| formula | space group | system | functional | remark | result |
|---|---|---|---|---|---|
| a Si dangling bond (backed by three O) near the interface of SiO2 on Si(001) | - | 3.1 Å into the amorphous SiO2 from interface 1 | TASK | one site in one model; the same calculation in HSE06 missed its lab check | U_eff = E(q+1) + E(q−1) − 2E(q) at q = 0 1.97 eV |
| gaseous Mo(tBu)Cl5 | - | name: (tert-butyl)pentachloromolybdenum | r2SCAN-D4//ωB97X-D3(BJ) | not checked against measurements; lacks the spin-orbit correction; the neutral has a lower form | adiabatic EA (anion rearranges during geometry optimization) 3.41 eV |
| clean Mo(110) | - | ordered monolayer of the carboxylic acid C11H5F17O2 (R-COOH → RCOO* + ½ H2, R = 1H,1H,2H,2H-perfluorodecyl), grafting density 3.58 molecules/nm², 1 per simulation cell | r2SCAN+rVV10 on rev-vdW-DF2 geometries | not checked against measurements; a carboxylate has bent over, and binds through its carbon too | monolayer formation energy per molecule from the uncoated substrate and the vapor (negative values favorable) -3.25 eV |
| a-GaZnO (Ga:Zn = 5:1) | - | Ga atom (bonded to 4 O at 1.79 to 1.88 Å), no defects, quench #1 | HSE06 on r2SCAN geometries | such values missed their lab check; a learned potential made the glass; the sign means little, as η is near 1 | ⁷¹Ga quadrupole coupling C_Q (eQV_zz/h) -16.4 MHz |
| splitting of a free SiH$_2$FI molecule into neutral SiH$_2$F and I fragments | - | - | B2GP-PLYP-D3(BJ)//ωB97X-D3(BJ) | not checked against measurements | energy required to break the bond at T = 0 K 3.25 eV |
| aqueous half-reaction [IrCl(H2O)5]³⁺ + e⁻ ⇌ [IrCl(H2O)5]²⁺ | - | - | r2SCAN-D4/SMD//B3LYP-D4 with 12 explicit outer waters | the method's mean absolute error on like measurements is 0.30 V | standard half-cell reduction potential versus SHE 1.45 V |
| Si occupying Al sites at a symmetric tilt boundary in CsCl-type NiAl (Σ = 5, boundary plane (310), tilt axis [001]) | - | solute coverage 3.86 atoms/nm² | r2SCAN | - | nearest-neighbour Si–Ni spacing (minimum) 2.30 Å; nearest-neighbour Si–Al spacing (minimum) 2.48 Å; shortest Si-Si contact 2.86 Å; net atomic charge of the Si solute from Bader analysis -0.26 e; dilation normal to the GB plane relative to the clean GB -0.10 Å |
| a-InGaO (In:Ga = 1:5) | - | O atom (bonded to 3 Ga; 3.75 Å from the defect) at interstitial H (charge -1; as a hydroxyl; nearest metals Ga at 2.3 Å, Ga at 2.4 Å, In at 2.6 Å, Ga at 2.8 Å and Ga at 3.0 Å) | HSE06 on r2SCAN geometries | such values missed their lab check; a learned potential made the glass; metals trap two of the electrons, and in HSE06 such forms are almost never as stable as charge +1 | electric quadrupole coupling constant C_Q of the O-17 nucleus 5.77 MHz |
| α-tin(II) oxide | P4/nmm, No. 129 | H interstitial, charge state +1 | r2SCAN | - | Bader charge on a single O atom at 1.0 Å from the defect centre -1.34 e; mean QTAIM charge q(Sn) of 3 atoms 2.5 Å from the centre of the defect 1.33 e; Bader charge on a single Sn atom at 2.6 Å from the defect centre 1.32 e; mean QTAIM charge q(O) of 2 atoms 2.7 Å from the centre of the defect -1.31 e; Bader charge on a single O atom at 3.0 Å from the defect centre -1.31 e; mean QTAIM charge q(Sn) of 2 atoms 3.3 Å from the centre of the defect 1.32 e |
| a free-standing (-111) film of 6 cation layers cut from monoclinic (P21/c) HfO2 | - | bare, doped with 1 Ce for Hf per 44 Å² cell, dopants in the second cation layer | r2SCAN+rVV10 | this method missed its lab check | segregation energy from the film's middle (negative if favorable) -0.029 eV per Ce |
| clean Si0.75Ge0.25(001)-2×1 | - | gain peak (mostly the symmetric Ge-H stretch of GeH3 bonded to Si) in the infrared difference spectrum (after less before, reacting groups only, field normal to the surface, 20 cm-1 line width) of the step GeH4(g) → GeH3* + H* (at the two atoms of one dimer (bare Si and bare Si)), 2.4 nm² per periodic cell | r2SCAN+rVV10 | the product may have lower forms | harmonic normal-mode frequency 2108 cm⁻¹ |
| the reaction Al(CH3)* + H* → Al* + CH4* on Ru(10-11) | - | - | rev-vdW-DF2 | this method puts whole depositions too far uphill | Δ$_r$E for separately adsorbed species 0.49 eV |
| a-InZnO (In:Zn = 2:1) | - | O atom (bonded to 3 In and 1 Zn at 1.94 to 2.14 Å), no defects, quench #2 | LAK on r2SCAN geometries | such values missed their lab check; a learned potential made the glass | electric quadrupole coupling constant C_Q of the O-17 nucleus -1.11 MHz |
| indium monoarsenide | - | Sc-on-In substitution | r2SCAN+rVV10 | - | distance between Sc and its nearest neighbor As in the 0 charge state 2.62 Å; off-center distance of the Sc dopant, charge state 0 0.11 Å |
| yttrium aluminum nitride (YAl$_3$N$_4$) | Cm, No. 8 | Sb-on-Y substitution, ordered phase of the alloy | HSE06 | - | distance between Sb and its nearest neighbor N in the +2 charge state 1.95 Å; off-center distance of the Sb dopant, charge state +2 0.03 Å; distance between Sb and its nearest neighbor N in the +1 charge state 2.01 Å; off-center distance of the Sb dopant, charge state +1 0.23 Å; distance between Sb and its nearest neighbor N in the 0 charge state 2.07 Å; off-center distance of the Sb dopant, charge state 0 0.40 Å |
| diffusion of the Co vacancy along the coincidence interface of Si-terminated CoSi2(111) with Ta-terminated WC-type TaN(0001) | - | 7:12 coincidence cell, rotation angle 10.9°, TaN strained by -2.2% and -2.2% | r2SCAN | this method missed its lab check; an idealized interface | migration barrier E$_m$, [$\bar{1}$01] direction 3.05 eV; migration barrier E$_m$, [1$\bar{2}$1] direction 3.05 eV; migration barrier along the easiest direction, referenced to bulk 0.43 eV; migration barrier in the easiest direction minus the bulk's, plus the segregation energy -0.21 eV |